Computed values

a-InGaZnO4 (low density, 4.75 g/cc), In atom (bonded to 5 O; 3.79 Å from the defect) at interstitial H (charge -1; as H on metal; nearest metals In at 1.7 Å, In at 3.0 Å, Ga at 3.2 Å, In at 3.3 Å and Zn at 3.6 Å)
functional: r2SCAN
remark: such values missed their lab check, which had only other elements; a learned potential made the glass; usually not the lowest form at this charge
indium-115 quadrupolar coupling C_Q: 69 MHz
electric-field-gradient (EFG) asymmetry η: 0.69

a-InGaZnO (In:Ga:Zn = 10:1:1), In atom (neighbours O at 2.08, 2.11, 2.11, 2.24, 2.29 and 2.52 Å; nearest metal Ga at 3.18 Å; 2.52 Å from the defect) at interstitial H (charge +1; as a hydroxyl; nearest metals In at 2.5 Å, In at 2.6 Å, In at 2.7 Å, In at 2.9 Å and In at 3.1 Å)
functional: HSE06 on r2SCAN geometries
remark: such values missed their lab check, which had only other elements; a learned potential made the glass; includes a lasting rearrangement of the glass
indium-115 quadrupolar coupling C_Q: -258 MHz
electric-field-gradient (EFG) asymmetry η: 0.56

a-InGaZnO (In:Ga:Zn = 3:1:2), In atom (with a share of the trapped electrons; neighbours O at 2.15, 2.27, 2.29 and 2.35 Å; nearest metal Zn at 2.70 Å; 1.93 Å from the defect) at an O vacancy (charge 0; the missing O was bonded to 3 In and 1 Zn; nearest metals Zn at 1.6 Å, In at 1.9 Å, In at 2.5 Å, In at 2.9 Å and In at 3.1 Å)
functional: r2SCAN
remark: such values missed their lab check, which had only other elements; a learned potential made the glass; it may ionize in a larger cell
indium-115 quadrupolar coupling C_Q: -219 MHz
electric-field-gradient (EFG) asymmetry η: 0.43

a-InGaZnO (In:Ga:Zn = 2:1:2), In atom (bonded to 6 O at 2.08 to 2.24 Å), quenched structure 3, no defects
functional: r2SCAN
remark: such values missed their lab check, which had only other elements; a learned potential made the glass
indium-115 quadrupolar coupling C_Q: -147 MHz
electric-field-gradient (EFG) asymmetry η: 0.38

amorphous In-Ga-Zn oxide (In:Ga:Zn = 5:1:3), In atom (bonded to 5 O; 2.75 Å from the defect) at interstitial H (charge -1; as a hydroxyl; nearest metals Zn at 2.4 Å, Ga at 2.5 Å, In at 2.6 Å, In at 2.7 Å and In at 2.8 Å)
functional: r2SCAN
remark: such values missed their lab check, which had only other elements; a learned potential made the glass; metals trap two of the electrons, and in HSE06 such forms are almost never as stable as charge +1
indium-115 quadrupolar coupling C_Q: -377 MHz
electric-field-gradient (EFG) asymmetry η: 0.72

a-InGaZnO (In:Ga:Zn = 2:1:1), In atom (bonded to 5 O at 2.11 to 2.22 Å), quenched structure 1, no defects
functional: LAK on r2SCAN geometries
remark: such values missed their lab check, which had only other elements; a learned potential made the glass
indium-115 quadrupolar coupling C_Q: 251 MHz

a-InGaZnO (In:Ga:Zn = 4:1:1), In atom (bonded to 5 O; 3.96 Å from the defect) at interstitial H (charge +1; as a hydroxyl; nearest metals In at 2.7 Å, In at 2.7 Å, In at 2.8 Å, In at 3.0 Å and In at 3.1 Å)
functional: r2SCAN
remark: such values missed their lab check, which had only other elements; a learned potential made the glass; the structure isn't a minimum in HSE06; includes a lasting rearrangement of the glass
indium-115 quadrupolar coupling C_Q: 208 MHz
electric-field-gradient (EFG) asymmetry η: 0.52

a-InGaZnO (In:Ga:Zn = 2:2:1), In atom (bonded to 6 O at 2.05 to 2.46 Å), quenched structure 2, no defects
functional: LAK on r2SCAN geometries
remark: such values missed their lab check, which had only other elements; a learned potential made the glass
indium-115 quadrupolar coupling C_Q: 299 MHz

amorphous InZnO_x (In/Zn = 1/5), In atom (bonded to 5 O; 3.60 Å from the defect) at interstitial H (charge +1; as a hydroxyl; nearest metals Zn at 2.4 Å, In at 2.8 Å, Zn at 2.8 Å, Zn at 2.8 Å and In at 2.9 Å)
functional: r2SCAN
remark: such values missed their lab check, which had only other elements; a learned potential made the glass; includes a lasting rearrangement of the glass
indium-115 quadrupolar coupling C_Q: -171 MHz
electric-field-gradient (EFG) asymmetry η: 0.20

a-InGaZnO (In:Ga:Zn = 4:2:3), In atom (neighbours O at 2.12, 2.14, 2.21, 2.28 and 2.37 Å; H at 1.82 Å; nearest metal Zn at 3.06 Å; 1.82 Å from the defect) at interstitial H (charge -1; as H on metal; nearest metals In at 1.8 Å, In at 2.0 Å, Ga at 2.1 Å, In at 2.6 Å and In at 3.5 Å)
functional: r2SCAN
remark: such values missed their lab check, which had only other elements; a learned potential made the glass; usually not the lowest form at this charge
indium-115 quadrupolar coupling C_Q: -174 MHz
electric-field-gradient (EFG) asymmetry η: 0.89

a-InGaZnO (In:Ga:Zn = 1:1:2), In atom (bonded to 6 O; to 5 O without the defect; 2.53 Å from the defect) at interstitial H (charge -1; as a hydroxyl; nearest metals Zn at 2.3 Å, Zn at 2.4 Å, In at 2.5 Å, Ga at 2.6 Å and Ga at 2.8 Å)
functional: HSE06 on r2SCAN geometries
remark: such values missed their lab check, which had only other elements; a learned potential made the glass; it may ionize in a larger cell; metals trap two of the electrons, and in HSE06 such forms are almost never as stable as charge +1
indium-115 quadrupolar coupling C_Q: -231 MHz

amorphous InGaO_x (In/Ga = 1/1), In atom (bonded to 6 O; to 5 O without the defect; 2.61 Å from the defect) at an O vacancy (charge +2; the missing O was bonded to 2 In and 1 Ga; nearest metals In at 2.1 Å, Ga at 2.5 Å, In at 2.6 Å, In at 3.2 Å and In at 3.3 Å)
functional: HSE06 on r2SCAN geometries
remark: such values missed their lab check, which had only other elements; a learned potential made the glass; includes a lasting rearrangement of the glass
indium-115 quadrupolar coupling C_Q: 192 MHz